Calculated properties

gaseous GeMeF3, name: trifluoro(methyl)germane / ωB97X-D3(BJ) / energy of zero-point vibrations: 1.205 eV / lowest vibrational frequency in the harmonic approximation: 87 1/cm / maximum harmonic vibrational wavenumber: 3190 1/cm
non-crystalline In-Ga oxide of metal composition In:Ga = 1:5, Ga atom (bonded to 4 O; 3.65 Å from the defect) at an O vacancy (charge +2; the missing O was bonded to 3 Ga; nearest metals Ga at 2.1 Å, Ga at 2.6 Å, Ga at 2.7 Å, Ga at 3.1 Å and Ga at 3.4 Å) / DFT (r2SCAN) (remark: such values missed their lab check; a learned potential made the glass; includes a lasting rearrangement of the glass) / ⁷¹Ga quadrupolar coupling constant C_Q: -12.1 MHz / asymmetry parameter η of the electric field gradient tensor: 0.82